Zn3InGaO6 (R3m), +3% uniaxial strain along [0001] | DFT (PBE) | lattice parameter a 3.311 angstrom | c-axis lattice parameter 43.31 angstrom | theoretical density 5.775 g/cm3 | mean NN distance 2.020 angstrom | shortest bond length from O to its first coordination sphere 1.911 angstrom | d$_{max}$ from O to its first coordination shell 2.223 angstrom
Co2AuCu3Sn6 (P312), +3.6% uniaxial strain along [11-20] | DFT (PBEsol) | density of states N(E) averaged over approximately E$_{F}$ ± 0.4 eV 0.535 states/eV per atom | uniaxial normal stress (compression negative) 3.282 GPa
baddeleyite-type titanium(IV) oxide (P2$_{1}$/c), -1.5% (010) biaxial strain | PET-OMat-S (machine-learned potential) | strain energy per atom 3.490 meV/atom | direction-averaged in-plane stress σ$_{ip}$ (positive for tension) -3.835 GPa
CGe$_{2}$Mn$_{2}$Y (P4/mmm), shear strain of +2.25% between the [100] and [001] directions | MACE-MPA-0 (machine-learned potential) | strain energy per atom 1.463 meV/atom | stress in shear 1.461 GPa